Compound, Space group, Method, E_f [eV atom⁻¹], observed
AgMgAs, F-43m, DFT-HSE06, -0.41, -
PtPdLi4, P6/mmm, optB86b-vdW, -0.45, -
HfCaLi2O4, I-4m2, DFT-r2SCAN, -3.01, -
orthorhombic TlF, Pbcm, DFT-r2SCAN, -1.89, formation enthalpy -325 kJ/mol (298 K)
AlCsH4, I4_1/amd, DFT-r2SCAN, -0.30, AlCsH4 (phase not stated): formation enthalpy -165 kJ/mol (298 K)
VTiH4, P4/mmm, DFT-r2SCAN, -0.41, -
PbCs2Se2, Pm, DFT-PBE, -0.84, -
BeCs3I5, I4/mcm, r2SCAN+rVV10, -1.45, -
Rb2Te3, Pnma, r2SCAN+rVV10, -0.87, -
Mg2BaSe3, Cc, DFT-PBEsol, -1.44, -
Ag2Li3B2, R-3m, r2SCAN+rVV10, -0.13, -
δ-AlO2H, Pmn2_1, r2SCAN+rVV10, -2.52, "Al2O3(H2O) (boehmite, Cmcm): formation enthalpy -1974.8 kJ/mol (298 K)"
In2YbTe4, Cccm, r2SCAN+rVV10, -0.78, -
ScY3CaSi3, P-6c2, DFT-r2SCAN, -0.74, -
Mg2CoMoO6, R3, r2SCAN+U, -2.25, -
Sr4Pt4GeP3, P-6m2, DFT-r2SCAN, -1.16, -
Sc2Sr3O5Cl2, I4/mmm, DFT-r2SCAN, -3.37, -
GaLaBr, P-3m1, r2SCAN+rVV10, -1.51, -
Ba2P7I, P2_1/m, r2SCAN+rVV10, -0.88, -
GaTlBa, P6_3mc, DFT-r2SCAN, -0.47, -
LaOBr3, P2_1, r2SCAN+rVV10, -1.98, -
Pb2Sr2TeBr6, Imm2, HSE06+D3, -1.61, -
ZnSnGeO5, C2/c, DFT-HSE06, -1.65, -
SnGeBrF3, P2_1, r2SCAN+rVV10, -1.93, -
Tc2MoZr, Fm-3m, DFT-r2SCAN, -0.26, -
Sr4NiHg, F-43m, DFT-r2SCAN, -0.08, -
KAs3O4Cl2, P1, r2SCAN+rVV10, -1.39, -
AgBaF5, I-4m2, r2SCAN+rVV10, -2.37, -
TcLiAs, P4/nmm, DFT-r2SCAN, -0.46, -
SnCdSiSe4, I-4, r2SCAN+rVV10, -0.50, -
LiCsO, Cmce, r2SCAN+rVV10, -1.57, -
Bi2Pb5O4F8, P-1, r2SCAN+rVV10, -2.05, -